According to PBEsol, the (010) facet of monoclinic Ca3Pd4Sn2 (space group C2/m) (film thickness 9.0 Å) has a work function of 3.97 eV. According to PBEsol, the (100) facet of tetragonal Ba4As2O (space group I4mm) (film thickness 12.6 Å) has a work function of 2.31 eV.